| formula | system | theory | remark | Ru 3d5/2 core-level binding energy relative to EF (calibrated against one experimental peak) [eV] | Ru 3d5/2 binding energy shift relative to the substrate peak [eV] |
|---|---|---|---|---|---|
| pristine ruthenium (0001) substrate | surface Ru atom (bonded to 9 Ru, and to Ti of the adsorbate; level with the adsorbate-free surface's top heavy atom; one of 2 alike) beside the adsorbed product of the step TiCl3* → TiCl2* + Cl* (earlier: TiCl4 dissociates at its bond to Cl), surface concentration Γ = 0.99 nm⁻² | PBEsol ΔSCF on r²SCAN+rVV10 geometries | its lab check passed, but had no case like this; the product may have lower forms | 279.62 | -0.37 |